Al3GaAs4 in Pm-3m was studied in PBE, where its DOS within ~0.4 eV of E_F equals 0.405 states/eV per atom.
Within LDA, the (110) AgGaTe2 surface in I-42d (t_film = 4.5 Å) is found to have an electron affinity of 4.0 eV.
A neutral vacancy on the S sublattice (site 2 of 4) in HgZnSSe in P3m1 (supercell size: 48 atoms, reference: pure elements) was studied in RPBE (remark: doubtful: it includes the strain energy of another functional's geometry), where its formation enthalpy equals 1.3 eV.
Within r2SCAN, LaNbO4 in P2/c is found to have a mean La–neighbor distance (8 nearest neighbors) of 2.505 angstrom.
K3Ag in Pm-3m was studied in RPBE (remark: doubtful: the cell and its end members may not have kept one structure), where its mixing energy relative to K and Ag in the Fm-3m structure equals 71.87 meV/atom.
The (11-20) surface of pilsenite (Bi4Te3) in R-3m (6.7 Å film) was studied in SevenNet-l3i5 (machine-learned potential), where its γ_surf equals 0.3 J/m2.
Within SevenNet-l3i5+D3(BJ) (machine-learned potential), a neutral Se antisite on the Bi site in Bi2Te2Se in R-3m (supercell size: 35 atoms, reference: pure elements) is found to have a formation enthalpy of 1.0 eV.
Within PBEsol, the (11-20) Ba2HF3 surface in R3m (t_film = 4.4 Å) is found to have a slab thickness between the outermost nuclei of 2.246 angstrom and a shortest nearest-neighbor distance of 2.503 angstrom.
Within HSE06@PBE, the (010) GeSiN2O surface in Cc (t_film = 11.2 Å) is found to have a calculated minimum direct band gap of 3.903 eV.
Se substituting for N (site 2 of 2) in β-Si3N4 in P63/m (1 in 16) was studied in SevenNet-l3i5 (machine-learned potential), where its substitution energy E_sub equals 5.2 eV.
In2Ga3PAs4 in R3m was studied in PET-OMAD-S (machine-learned potential), where its elastic modulus C44 equals 26.93 GPa, its Poisson's ratio ν_H in the Hill approximation equals 0.280, its Vickers hardness (empirical model) equals 4.731 GPa, its polycrystalline P-wave velocity equals 4.421 km s⁻¹, its polycrystalline transverse sound velocity equals 2.445 km s⁻¹ and its Debye temperature Θ_D from the average sound velocity equals 279.7 K.
Within rev-vdW-DF2, a freestanding sheet of Ge2C3 in R3m (layer count 1) is found to have a formation enthalpy of 0.8 eV/atom.
In3AlO6 in R3 was studied in MACE-MPA-0 (machine-learned potential), where its volume equals 12 Å³ per atom.
FeSi-type PtGa was studied in MACE-MPA-0 (machine-learned potential), where its volume equals 15 Å³ per atom.
Within LDA, Hg substituting for Li in LiBGeO4 in I-4 (under -1.2% of biaxial strain in the (001) plane, 1 in 8) is found to have a calculated max. energy gap near E_F of 3.280 eV and a calculated ε(lowest unoccupied) − ε(highest occupied) of 0.000 eV.
the (001) B1 ZrN surface (t_film = 20.4 Å) was studied in PBEsol, where its γ_surf equals 1.6 J/m2.
B substituting for Si (site 6 of 8) in Ge3Si4 in Imm2 (1 in 16) was studied in GFN1-xTB (tight binding), where its calculated max. energy gap near E_F equals 0.233 eV and its calculated ε(lowest unoccupied) − ε(highest occupied) equals 0.000 eV.
Within PBEsol, the (11-20) surface of ZrCrCN in P3m1 (9.1 Å film) is found to have a ⟨d_NN⟩ of 1.939 angstrom, a slab thickness between the outermost nuclei of 7.799 angstrom and a shortest nearest-neighbor distance of 1.816 angstrom.
Within PET-MAD-S 1.6 (machine-learned potential), the (11-20) surface of Pb2SnSe3 in P-3m1 (6.4 Å film) is found to have a γ_surf of 0.6 J/m2.
A neutral Se vacancy in Cd4SSeTe2 in R3m (32-atom cell) was studied in PBE0@PBE, where its calculated max. energy gap near E_F equals 1.632 eV and its calculated ε(lowest unoccupied) − ε(highest occupied) equals 1.632 eV.
Within LDA, the (010) TiCoNi2Al2 surface in Amm2 (t_film = 6.2 Å) is found to have a DOS within ~0.2 eV of E_F of 0.674 states/eV per atom.
Within PBE, the (100) SrSnN2 surface in P4/nmm (t_film = 4.0 Å) is found to have an IP of 3.5 eV.
Within PET-OMat-S (machine-learned potential), CoPtGeSi in P21 is found to have a formation enthalpy of -0.3 eV/atom.
The (11-20) surface of MnFe3 in P-6m2 (7.3 Å film) was studied in LDA (remark: doubtful), where its calculated E_g equals 0.0 eV.